Computed values

We ran DFT-r2SCAN on interstitial vanadium atom at the Frank partial dislocation bounding an extrinsic stacking fault in Si in Fd-3m, #227 (Burgers vector 1/3⟨111⟩, line along ⟨110⟩, fault plane (111), core structure: 5/7 ring, with every atom fourfold, one defect per 15.4 Å of line) and found that its d_min(V–X) in bulk, X = any neighboring atom, charge state +1 is 2.47 Å, its Löwdin charge of V in the bulk, charge state +1 is 0.61 e and its Hirshfeld-projected atomic moment of vanadium in the bulk for defect charge +1 is 2.41 μ_B.